DFT results

a single W adatom on Al(111)
functional: transition-state theory on RPBE
remark: the same calculation in r2SCAN+rVV10 missed its lab check on barriers; functionals disagree on its spin; the prefactor is assumed, and may be tenfold off
rate per path of hopping in the easiest direction (25 °C): 2.5e+09 s⁻¹
rate per path of hopping in the easiest direction (100 °C): 1.5e+10 s⁻¹
rate per path of hopping in the easiest direction (250 °C): 1.3e+11 s⁻¹
rate per path of hopping in the easiest direction (400 °C): 4.4e+11 s⁻¹

single Ge adatom on one-layer MoS2
functional: transition-state theory on r²SCAN+rVV10
remark: this method missed its lab check on barriers; functionals disagree on its spin
rate per path of hopping in the easiest direction (25 °C): 4e+07 s⁻¹
rate per path of hopping in the easiest direction (100 °C): 2.8e+08 s⁻¹
rate per path of hopping in the easiest direction (250 °C): 2.6e+09 s⁻¹
rate per path of hopping in the easiest direction (400 °C): 8.8e+09 s⁻¹

single Mo adatom on the W(110) surface whose outermost layer is one-quarter Cu
functional: transition-state theory on r²SCAN+rVV10
remark: not checked against measurements; the added element's arrangement is assumed
rate per path of hopping in the easiest direction (25 °C): 9.6e-05 s⁻¹
rate per path of hopping in the easiest direction (100 °C): 0.19 s⁻¹
rate per path of hopping in the easiest direction (250 °C): 1000 s⁻¹
rate per path of hopping in the easiest direction (400 °C): 120000 s⁻¹

a single Cu adatom on Mo(110) with Al in a quarter of its top layer
functional: transition-state theory on RPBE with r²SCAN+rVV10's prefactor
remark: not checked against measurements; the added element's arrangement is assumed
rate per path of hopping in the easiest direction (25 °C): 1.2e+06 s⁻¹
rate per path of hopping in the easiest direction (100 °C): 2e+07 s⁻¹
rate per path of hopping in the easiest direction (250 °C): 4.6e+08 s⁻¹
rate per path of hopping in the easiest direction (400 °C): 2.6e+09 s⁻¹

single Co adatom on a pseudomorphic Co monolayer on Cu(111)
functional: transition-state theory on PBEsol
remark: not checked against measurements; the added element's arrangement is assumed
rate per path of hopping in the easiest direction (25 °C): 2.1e+10 s⁻¹
rate per path of hopping in the easiest direction (100 °C): 5.7e+10 s⁻¹

a single Cu adatom on Rh(111) with a quarter monolayer of C
functional: transition-state theory on r²SCAN+rVV10 with PBEsol's prefactor
remark: not checked against measurements; the slab's magnetism may be an artefact; the added element's arrangement is assumed
rate per path of hopping in the easiest direction (25 °C): 770000 s⁻¹
rate per path of hopping in the easiest direction (100 °C): 1.6e+07 s⁻¹
rate per path of hopping in the easiest direction (250 °C): 5.3e+08 s⁻¹
rate per path of hopping in the easiest direction (400 °C): 3.6e+09 s⁻¹

a single Ru adatom on Ta(110) with In in a quarter of its top layer
functional: transition-state theory on r²SCAN+rVV10
remark: not checked against measurements; the added element's arrangement is assumed
rate per path of hopping in the easiest direction (25 °C): 3e-20 s⁻¹
rate per path of hopping in the easiest direction (100 °C): 8e-14 s⁻¹
rate per path of hopping in the easiest direction (250 °C): 1.7e-06 s⁻¹
rate per path of hopping in the easiest direction (400 °C): 0.020 s⁻¹

single Mo adatom on a pseudomorphic Mo monolayer on Ru(0001)
functional: transition-state theory on r²SCAN+rVV10
remark: not checked against measurements; the added element's arrangement is assumed
rate per path of hopping in the easiest direction (25 °C): 1.8e+07 s⁻¹
rate per path of hopping in the easiest direction (100 °C): 2e+08 s⁻¹
rate per path of hopping in the easiest direction (250 °C): 3e+09 s⁻¹
rate per path of hopping in the easiest direction (400 °C): 1.4e+10 s⁻¹

single Ru atom adsorbed on a pseudomorphic Ni bilayer on Co(0001)
functional: transition-state theory on RPBE
remark: not checked against measurements; the added element's arrangement is assumed; only a scale, as the barrier is under 3 kT
rate per path of hopping in the easiest direction (100 °C): 1.7e+11 s⁻¹
rate per path of hopping in the easiest direction (250 °C): 3.5e+11 s⁻¹
rate per path of hopping in the easiest direction (400 °C): 5.2e+11 s⁻¹

single Ir adatom on the Ir_0.75Mo_0.25 surface alloy on Ir(111) (alloyed in the top layer only)
functional: transition-state theory on r²SCAN+rVV10
remark: not checked against measurements; the added element's arrangement is assumed
rate per path of hopping in the easiest direction (25 °C): 0.046 s⁻¹
rate per path of hopping in the easiest direction (100 °C): 27 s⁻¹
rate per path of hopping in the easiest direction (250 °C): 38000 s⁻¹
rate per path of hopping in the easiest direction (400 °C): 2.1e+06 s⁻¹

single Cu adatom on Cl-terminated Si(111) (one Cl per surface Si atom)
functional: transition-state theory on r²SCAN+rVV10
remark: this method missed its lab check on barriers; may depend on the cell and k-mesh; only a scale, as the barrier is under 3 kT
rate per path of hopping in the easiest direction (25 °C): 1.2e+11 s⁻¹
rate per path of hopping in the easiest direction (100 °C): 2.1e+11 s⁻¹
rate per path of hopping in the easiest direction (250 °C): 3.9e+11 s⁻¹
rate per path of hopping in the easiest direction (400 °C): 5.4e+11 s⁻¹

a single H adatom on bare GaN(10-10)
functional: transition-state theory on HSE06//r²SCAN+rVV10 with r²SCAN+rVV10's prefactor
remark: the same calculation in r2SCAN+rVV10 missed its lab check on barriers
rate per path of hopping in the easiest direction (25 °C): 3.1e-21 s⁻¹
rate per path of hopping in the easiest direction (100 °C): 2e-14 s⁻¹
rate per path of hopping in the easiest direction (250 °C): 1.2e-06 s⁻¹
rate per path of hopping in the easiest direction (400 °C): 0.026 s⁻¹